| formula | space group | system | theory | remark | result |
|---|---|---|---|---|---|
| CdInPS | Pmn2₁ | - | r2SCAN+rVV10 | - | total magnetic moment per atom 0.00 μB/atom |
| Hf₃TiC₄ | R3̄m | - | DFT-r2SCAN | - | shear modulus μ 190 GPa; elastic modulus (E) 454 GPa |
| TiGaGe | Cmcm | - | DFT-r2SCAN | −0.20 eV on another face | hydrogen adsorption energy calculated with the r²SCAN functional 0.34 eV |
| Ti₂TcIr | Fm3̄m | (111) surface plane | r2SCAN+rVV10 | - | WF 3.71 eV |
| Zn₃Al₂S₆ | R3 | - | DFT-r2SCAN | - | V/N 20.7 Å³ per atom |
| MgMo₂O₄ | Fd3̄m | - | r2SCAN+U+rVV10 | - | maximum atomic magnetic moment μ_max 1.74 μB; volume magnetization μ0M 0.00 T; ferromagnetic stabilization energy relative to the lowest competing magnetic order -229 meV per magnetic atom |
| (CH₇N₄)(C₃H₂O₅N₅) | P1̄ | - | r2SCAN+rVV10 | - | formation energy from the elements -0.26 eV per atom |
| Sr₂RuNbO₆ | I4/m | (110) surface plane | DFT-r2SCAN | - | fluorine adsorption energy calculated with the r²SCAN functional -1.62 eV |
| Pd₄AuB | C2/m | (112̄) surface plane | DFT-r2SCAN | - | WF 4.76 eV |
| Sb₃AsS₆ | Pmc2₁ | - | vdW-DF-cx | - | V/N 23.0 Å³ per atom |
| Sc₂In₄O₉ | P3̄c1 | - | DFT-PBEsol | - | V/N 12.4 Å³ per atom |
| Ta₈Zn | I4/mmm | (210) surface plane | r2SCAN+rVV10 | - | γ_surf 2.90 J/m^2 |